Calculated properties

Compound, Space group, Case, Method, Remark, Result
Na2PdS2, Cmc21, (011) surface, r²SCAN+rVV10, may be polar, surface formation energy 0.66 J/m^2
Al6Cu6Tb, Immm, -, DFT (r2SCAN), -, density 6.28 g/cm^3; energy relative to the most stable decomposition products -24 meV per atom; D(E_F) 0.23 per eV per atom
Hf6C, R-3, spin-orbit: if heavy, "Ziman's formula (on r²SCAN's electron-phonon coupling, with PBEsol's spin-orbit correction)", -, "relative increase in electron-phonon resistivity with temperature at 300 K in r²SCAN (spin-orbit correction included, if any) 0.360 % per K"
Y3Gd5O12, I212121, -, "harmonic phonons in HSE06 (as a correction to r²SCAN's, with PBEsol's Born charges)", -, first moment of the normalized HSE06 phonon DOS 300 cm-1; HSE06 zero-point energy 55.9 meV per atom; wavenumber of the softest cell-doubling phonon with the HSE06 hybrid functional (negative when imaginary) 57 cm-1; maximum phonon frequency (HSE06) 595 cm-1; rms vibrational amplitude of oxygen along a single axis at 0 K with the HSE06 hybrid functional 0.055 Å; HSE06 mean force constant of O 155 N/m